DFT results

[DFT-PBEsol] Ag5Au6Ge(001) surface in Immm, slab thickness = 18.3 Å: density of states within about 0.2 eV of the Fermi energy = 0.295 states/eV per atom
[DFT-PBEsol] K3Sb2(110) surface in C2/c, slab thickness = 19.3 Å: density of states within about 0.2 eV of the Fermi energy = 0.487 states/eV per atom
[DFT-PBEsol] Ag7Pt3, thin film exposing the (110) face, slab thickness ca. 9 Å, Miller indices {111} in the underlying cubic lattice, Au substitution at the outermost Ag positions: density of states within about 0.2 eV of the Fermi energy = 0.596 states/eV per atom
[r2SCAN+SOC] Ir5MoV4(110) surface in P4/mmm, slab thickness = 7.7 Å: density of states within about 0.2 eV of the Fermi energy = 1.064 states/eV per atom
[DFT-r2SCAN] dicobalt germanide, thin film exposing the (100) face, t ≈ 7 Å, outermost Co atoms replaced with Ir: density of states within about 0.2 eV of the Fermi energy = 0.613 states/eV per atom, spin polarisation in the vicinity of the Fermi level = -43.40 %, maximum local spin moment = 2.046 μB
[DFT-r2SCAN] cesium hexabromotungstate(IV) in Fm-3m: density of states within about 0.2 eV of the Fermi energy = 1.384 states/eV per atom
[vdW-DF-cx] La2Cu3Si in P63/mmc, (10-10) surface, 4.8 Å film: density of states within about 0.2 eV of the Fermi energy = 1.020 states/eV per atom
[DFT-PBEsol] Cu4Ta5Ge4(101) surface in I4/m, slab thickness = 3.4 Å: density of states within about 0.2 eV of the Fermi energy = 0.808 states/eV per atom
[DFT-r2SCAN] AlZn2AgSc4(10-10) surface in R-3m, slab thickness = 6.8 Å: density of states within about 0.2 eV of the Fermi energy = 0.938 states/eV per atom
[HISS] Ir2YP2, thin film exposing the (100) face, about 8 Å thick, orientation given in the ordered crystal's axes, with cobalt in place of the outermost iridium: density of states within about 0.2 eV of the Fermi energy = 0.291 states/eV per atom
[DFT-PBEsol] TbNi2P2 in I4/mmm, (100) surface, 7.7 Å film (remark: doubtful): density of states within about 0.2 eV of the Fermi energy = 1.801 states/eV per atom
[HSE12s+SOC] Al2GaPdLa in Imm2: density of states within about 0.2 eV of the Fermi energy = 0.380 states/eV per atom
[r2SCAN+D3(BJ)+SOC] CuIr2Sc3(110) surface in P4/mmm, slab thickness = 8.9 Å: density of states within about 0.2 eV of the Fermi energy = 0.640 states/eV per atom
[mBEEF] In4Cu2Au(100) surface in C2/m, slab thickness = 3.6 Å: density of states within about 0.2 eV of the Fermi energy = 0.499 states/eV per atom
[vdW-DF3-opt2] Al4RhIr in C2/m: density of states within about 0.2 eV of the Fermi energy = 0.223 states/eV per atom
[optPBE-vdW] InAgAuPd(100) surface in I-4m2, slab thickness = 6.2 Å: density of states within about 0.2 eV of the Fermi energy = 0.376 states/eV per atom